* wurtzite GaN alloyed with Sr and Sn at 8.33% and 8.33% of the cation sites, respectively, zero external stress, single Ga40Sr4Sn4N48 SQS cell, concerted ferroelectric switching via layered hexagonal geometry: DFT (LDA) (remark: the same calculation in r2SCAN+rVV10 missed its lab check; real films switch at far lower fields) intrinsic switching field from the maximum slope of the energy path, forward 38.7 MV/cm, intrinsic switching field from the maximum slope of the energy path, backward 35.8 MV/cm
* rutile-type TiO2 with 2 substitutional La on the Ti sublattice and 1 vacancy on the O sublattice per 12-formula-unit cell, most stable arrangement identified, P1 cell fully relaxed at 0 GPa: HSE06 on r2SCAN+rVV10 geometries (remark: not checked against measurements; the rutile cell is probably only metastable; the rutile cell is partly reconstructed; the rutile cell can't hold a distortion that may lower it) calculated E_gap 4.0 eV
* isolated neutral Ga–Nb atom pair, pair energy minus the sum of the isolated-atom energies, lowest state found: scalar-relativistic r2SCAN (remark: not checked against measurements) energy relative to the separated atoms at R = 0.3 Å 8115.6 eV, energy relative to the separated atoms at R = 0.35 Å 5470.3 eV, energy relative to the separated atoms at R = 0.4 Å 3788.0 eV, energy relative to the separated atoms at R = 0.45 Å 2704.4 eV, energy relative to the separated atoms at R = 0.5 Å 1995.2 eV, energy relative to the separated atoms at R = 0.6 Å 1074.6 eV
* indium zinc oxide (amorphous, 1 In per 1 Zn), In atom (neighbours O at 2.11, 2.16, 2.20, 2.27 and 2.36 Å; H at 1.96 Å; nearest metal Zn at 3.38 Å; 1.96 Å from the defect) at an O vacancy holding two H (charge +2; as one H on metal and a hydroxyl; the missing O was bonded to 4 In; nearest metals In at 2.0 Å, In at 2.1 Å, In at 2.4 Å, In at 2.6 Å and In at 3.5 Å): LAK ΔSCF on r2SCAN geometries (remark: not checked against measurements; a learned potential made the glass; without the cell's charged background, about 0.2 eV higher per unit of positive charge) E_B(In 3d) − ⟨E_B(In 3d, defect-free film)⟩ 0.01 eV
* reaction GaCl(NH2)⁺(g) → GaCl(g) + NH2⁺(g): ωB97M-V//ωB97X-D3(BJ) (remark: not checked against measurements) 0 K dissociation energy 4.98 eV
* amorphous In-Ga-Zn oxide (In:Ga:Zn = 10:1:1), O atom (of a hydroxyl; neighbours In at 2.10 Å (which has 6 O), In at 2.20 Å (6 O), In at 2.27 Å (6 O); H at 1.037 Å; 1.04 Å from the defect) at interstitial H (charge +1; as a hydroxyl; nearest metals In at 2.5 Å, In at 2.6 Å, In at 2.8 Å, In at 2.9 Å and In at 2.9 Å), 1 eV broadening, energy scale calibrated to ZnO's measured peak: r2SCAN with half a core hole (remark: not checked against measurements; a learned potential made the glass; the structure isn't a minimum in HSE06; includes a lasting rearrangement of the glass) O K-edge absorption cross section at the 1st of 2 peaks 0.62 Mb, X-ray absorption cross-section σ at the 2nd of 2 O K-edge peaks 1.52 Mb
* Ga2O3 with an amorphous structure, O atom (bonded to 3 Ga; 2.98 Å from the defect) at an O vacancy (charge 0; the missing O was bonded to 3 Ga; nearest metals Ga at 1.3 Å, Ga at 1.7 Å, Ga at 2.4 Å, Ga at 3.3 Å and Ga at 3.7 Å): DFT-r2SCAN (remark: such values missed their lab check; a learned potential made the glass) C_Q(¹⁷O) 6.06 MHz, asymmetry parameter of the nuclear quadrupole interaction 0.05
* InGaZnO4 (amorphous, quench rate = 3 K/ps), In atom (bonded to 6 O at 2.14 to 2.27 Å), sample 5, generated by quenching, no defect introduced: r2SCAN with semicore states (remark: such values missed their lab check, which had only other elements; a learned potential made the glass) indium-115 quadrupolar coupling C_Q 196 MHz
* TaN (tantalum nitride) (P-6m2), unsupported (11-20) film with a thickness of 1.17 nm, made, 8-layer slab: DFT-r2SCAN (remark: magnetic here, unlike the bulk, perhaps spuriously; functionals differ widely on its moments; another spin state competes) largest atomic moment, m_max 0.46 μB, minimum local magnetic moment (negative if antiparallel to the largest) 0.00 μB, summed site magnetic moments Σm_i per 16-atom cell 1.12 μB
* amorphous WO3 with 4.1 OH per nm² (a model of tungsten's native oxide), reaction RuCp2 → C10H9Ru* + H* (by C-H scission; RuCp2 = bis(cyclopentadienyl)ruthenium), 1.46 nm² cell: optB88-vdW//r2SCAN+rVV10 (remark: not checked against measurements; one patch of a glass that a learned potential made) ΔE, separated reactants → adsorbed products 0.15 eV
* methylated amorphous SiO2 with 2.8 Si-CH3/nm² and 1.4 OH/nm² (model of SiOCH), 1-hexyne adsorbed, 1.45 nm² supercell: HSE06-D3(BJ)//r2SCAN+rVV10 (remark: not checked against measurements; one patch of a glass that a learned potential made; the slab may have a lower form) molecular adsorption energy, E(surface + molecule) − E(surface) − E(molecule) -0.86 eV
* InAs (F-43m) at 6.25% Ge occupancy of the In site (1.1×10²¹ Ge atoms per cm³), periodically repeated neutral impurity, at the pure host's r2SCAN+rVV10 lattice constants, SOC not included: HSE06 on r2SCAN geometries (remark: not checked against measurements; the sampled k-points may miss some valleys) E_F − E_CBM of the pure host at equal electron concentration with a homogeneous compensating background charge 1.519 eV
* dissociative electron ionisation of an isolated SeCl molecule (products: Se, Cl⁺, 2 e⁻): ωB97M-V//ωB97X-D3(BJ) (remark: not checked against measurements) thermochemical onset at 0 K 15.71 eV
* bare molybdenum(110), reaction [C4H9S]* + MoCl5 → Cl* + [C4H9S]MoCl4* at a full inhibitor layer of butanethiol (bound by BuSH → C4H9S* + ½ H2; 5.9 per nm²), less one molecule per cell,, 1.54 nm² slab cell, gas phase at 10 Pa: transition-state theory on optB88-vdW//r2SCAN+rVV10 (remark: not checked against measurements; from a constrained structure, not a true saddle; the adsorbed precursor is ionized, so this holds only at about one per cell; the top may be a constrained point on the way into the layer; with estimated vibrations) activation energy for reaction out of the adsorbed state from the Arrhenius equation at 400 °C 0.59 eV, log10(k/s⁻¹) from the adsorbed state at 400 °C 7.8
* unsupported ultrathin film of alpha-phase Al2O3 (corundum, R-3c) consisting of 8 cation layers parallel to (0001), H2O adsorbed on both surfaces at 2 per 20 Å² each, indexed to lattice parameters 4.8, 4.8 and 13.0 Å: LDA on r2SCAN+rVV10 geometries (remark: not checked against measurements; some molecules are loosely bound and turn easily; sensitive to the arrangement of H) absolute value of the vacuum-level discontinuity across the film 0.00 eV
* a free-standing (100) film of 8 cation layers cut from tetragonal (P42/nmc) Hf0.5Zr0.5O2, indexed on a 3.6 × 3.6 × 5.2 Å cell, Hf and Zr in alternate planes, with 1 H2O taken up on each face per 37 Å² cell: r2SCAN+rVV10 (remark: not checked against measurements; it may have no barrier to the lower form; sensitive to the arrangement of H; only metastable) effective coordination number (ECoN) of cation layer 1 from the higher-vacuum-level surface 5.7, effective coordination number (ECoN) of cation layer 2 from the higher-vacuum-level surface 6.3, effective coordination number (ECoN) of cation layer 3 from the higher-vacuum-level surface 7.1, effective coordination number (ECoN) of cation layer 4 from the higher-vacuum-level surface 6.8, effective coordination number (ECoN) of cation layer 5 from the higher-vacuum-level surface 7.0, effective coordination number (ECoN) of cation layer 6 from the higher-vacuum-level surface 6.6
* gas-phase abstraction Sc(MeCp)3 + H → Sc(cyclo[C(CH2)CHCHCHCH])(MeCp)2 + H2: PW6B95-D3(BJ)//ωB97X-D3(BJ) (remark: the same calculation in ωB97M-V missed its lab check on transition metals' reaction enthalpies) ΔH_rxn at 298 K -84.9 kJ mol⁻¹
* H interstitial in amorphous In-Ga-O (In:Ga = 1:1), mean across samples: DFT-r2SCAN (remark: a learned potential made the glass; the activation energy is too high, to judge by measurements) percolation barrier for migration, referenced to the deepest site, charge +1 1.46 eV
* Si (silicon), H interstitial, spin-1/2 defect with charge 0 in a roughly D_3d configuration: PBEsol on HSE06 geometries (remark: this charge is never the stable one; probably depends on the cell's size) total net spin on hydrogen atoms 0.05 electrons, total net spin on silicon atoms 0.95 electrons
* SiH4 on hydroxylated wurtzite ZnO(0001) (5.6 bridging OH/nm²), coverage 0.92 × 10¹⁴ cm⁻², molecular state: HSE06-D3//r2SCAN+rVV10 (remark: not checked against measurements; the slab has an unscreened polarization field; at best metastable, as a reacted form is lower in r2SCAN+rVV10; a bond of the surface opens) E_slab+ads − E_slab − E_ads,free -0.94 eV
* InAl7N8 (Cm), Au on Al's site, an ordered alloy, on the 4b site with 4 N neighbours at a mean 1.90 Å: DD-RSH-CAM (remark: a charge may not be stable) highest stable defect charge state 2 e
* AlN(10-10) fully covered by OH on the top Al sites and H on the top N sites, one per site, reaction O-H* + Hf(NMe2)4 → O-Hf(NMe2)3* + HNMe2 (first ligand exchange), 0.93 nm² surface cell: ωB97M-V//r2SCAN+rVV10 (remark: not checked against measurements) adsorption energy prior to reaction, negative for binding -1.42 eV, overall reaction energy, from separated reactants to separated products -1.61 eV, E(separated products, best site found) − E(separated reactants) -1.95 eV, reaction energy ΔE, separated reactants → adsorbed products (before desorption) -2.82 eV, desorption energy of the gaseous product 1.21 eV
* gaseous Cu(thd)⁺, doublet, cation of: (2,2,6,6-tetramethyl-3,5-heptanedionato)copper: ωB97X-D3(BJ) Hirshfeld charge on Cu 0.83 e, Hirshfeld charge on the 2,2,6,6-tetramethyl-3,5-heptanedionato ligand 0.17 e, unpaired spin population on copper from Hirshfeld analysis 0.52, Hirshfeld spin population on the 2,2,6,6-tetramethyl-3,5-heptanedionato ligand 0.48
* the gas-phase reaction NH3 + cyclo[OSiH2OSiH2OSiH2] → NH2SiH2OSiH2OSiH2OH, second reactant: a molecular model of a siloxane ring of three Si; surface modeled: silica: PW6B95-D3(BJ)//ωB97X-D3(BJ) (remark: not checked against measurements) ΔH_rxn at 298 K 25.2 kJ mol⁻¹